Computed values

Formula & Space group & Theory & Minimum first-shell coordination distance d$_{min}$ of Te [Å] & Distance from Te to its farthest first-shell neighbor [Å] \\
\hline
monoclinic ZrTeSe$_4$ & C2/m & HSE06+D3 & 2.753 & 2.766 \\